Computed values

Calculations on the (10-10) surface of Zr3Ir2AuAl3 [P-62m, hexagonal] (6.3-Å-thick slab) with HSE06 hybrid DFT (remark: doubtful: it includes the strain energy of another functional's geometry) yield a specific surface energy of 2.3 J/m^2.

With HSE06 hybrid DFT, we obtain for the (11-20) surface of Ti2NbMoC4 [R-3m, rhombohedral] (6.1-Å-thick slab) (remark: doubtful: it includes the strain energy of another functional's geometry) a specific surface energy of 3.4 J/m^2.

With HSE06 hybrid DFT, we obtain for the (001) surface of Mn2Pd3 [I4/mmm] (15.5 Å film) (remark: not the ground state; doubtful: it includes the strain energy of another functional's geometry) a specific surface energy of 1.3 J/m^2.

With MEAM (force field), we obtain for the (0001) surface of Co [R-3m] (14.7 Å film) a specific surface energy of 1.7 J/m^2. In experiments on Co (Fm-3m), the mean surface energy is 1.95 J/m² (solid-vapour, near melting point).

Calculations on the (010) surface of Ti5WGe2Si2 [Cmmm] (6.5 Å film) with HISS (remark: doubtful: it includes the strain energy of another functional's geometry) yield a specific surface energy of 1.5 J/m^2.

With HSE06 hybrid DFT, we obtain for the (010) surface of GaAlNSb [Cc, monoclinic] (11.2-Å-thick slab) a specific surface energy of 0.6 J/m^2.

With HSE06 hybrid DFT, we obtain for the (010) surface of AuAg4Al [Cmmm, orthorhombic] (12.5-Å-thick slab) (remark: doubtful: it includes the strain energy of another functional's geometry) a specific surface energy of 1.0 J/m^2.

Calculations on the (110) surface of Cd2ZnSSe2 [Cmc21, orthorhombic] (18.6-Å-thick slab) with GAM (remark: doubtful: it includes the strain energy of another functional's geometry) yield a specific surface energy of 0.6 J/m^2.

With DFT (PBEsol), we obtain for the (010) surface of ScGaN2 [Cm] (5.1 Å film) a specific surface energy of 1.5 J/m^2.

Calculations on the (001) surface of AuAsTe [C2/m, monoclinic] (13.1-Å-thick slab) with SCAN+rVV10 (remark: doubtful: it includes the strain energy of another functional's geometry) yield a specific surface energy of 0.4 J/m^2.

Calculations on the (10-10) surface of Mn2Ge [P63/mmc] (14.2 Å film) with DFT (PBEsol) yield a specific surface energy of 2.1 J/m^2.

With SevenNet-0 (machine-learned potential), we obtain for the (311) surface of Au3Cu [Pm-3m] (7.2 Å film) a specific surface energy of 0.9 J/m^2.